Calculated properties

Task: estimate the r²SCAN result for cubic dicalcium silicide.
Answer: ε(0) 16.1

Q: What does r2SCAN+U and HSE06 give for Ni3Se4O10Cl2 in C2/m?
A: The ε(0) is 7.3.

Q: What does r²SCAN give for AgCuZrS3 in Cmcm?
A: The ε(0) is 102.0.

Q: What does r²SCAN give for Ca3P3N7 in P2/c?
A: The ε(0) is 17.3.